compound	space group	case	method	remark	mean Fermi velocity [×10⁵ m/s]
CrP2	C2/m	r2SCAN structure, axes b < c < a	HSE06	-	4.20
orthorhombic AsNiTi	No. 62	after r2SCAN structural relaxation, unit cell with b < a < c	r²SCAN + SOC	-	1.97
filled skutterudite LaOs4P12	Im-3	r2SCAN structure	HSE06	-	2.88
hexagonal CuSn3Zr5	No. 193	relaxed using the r2SCAN functional	PBEsol	-	2.72
Zr2Ga	I4/mcm	r2SCAN structure	r²SCAN	-	4.16
hexagonal Al3C5Hf3	No. 194	relaxed using the r2SCAN functional	r²SCAN	-	8.89
alpha-gold monoselenide	-	crystal structure from r²SCAN, cell edges b, c, a in order of increasing length	r²SCAN	without dispersion, so weakly bound layers or chains may lie too far apart	4.59
cubic BiNb3	No. 223	relaxed using the r2SCAN functional	LAK	-	3.30
tetragonal Au2Sc2Sn	No. 127	relaxed using the r2SCAN functional	PBEsol	-	5.92
tetragonal Te4Zr5	No. 87	relaxed using the r2SCAN functional	PBEsol	-	2.94
monoclinic Al9Co2	No. 14	r2SCAN-optimized geometry with lattice parameters a < b < c	LAK	-	5.42
beta-LiPb	Pm-3m	r2SCAN structure	r²SCAN + SOC	the lattice has imaginary phonons at 295 K in one or more functionals	12.8